Calculated properties

r2SCAN gives an additional indium atom in the amorphous Ta4N5 matrix (relaxation started from the biggest holes in the network, averaged over sites) (remark: this method missed its lab check; a learned potential made the glass; other atoms move most in some hops; an estimate, as the glass settled further at some sites; single hops understate the barrier to diffusion) a solution energy at the easiest hop's saddle (against bulk In) of 3.56 eV.
PBEsol on r2SCAN geometries gives an additional magnesium atom in the amorphous TiB2 matrix (relaxation started from the biggest holes in the network, averaged over sites) (remark: the same calculation in r2SCAN missed its lab check; a learned potential made the glass; the glass settled further at some sites; other atoms move most in some hops; an estimate, as the glass settled further at some sites; single hops understate the barrier to diffusion) a solution energy at the easiest hop's saddle (against bulk Mg) of 4.34 eV.
r2SCAN predicts that an additional zirconium atom in the amorphous Ni55W45 matrix (relaxation started from the biggest holes in the network, averaged over sites) (remark: not checked against measurements; a learned potential made the glass; other atoms move most in some hops) has a solution energy at the easiest hop's saddle (against bulk Zr) of 2.56 eV.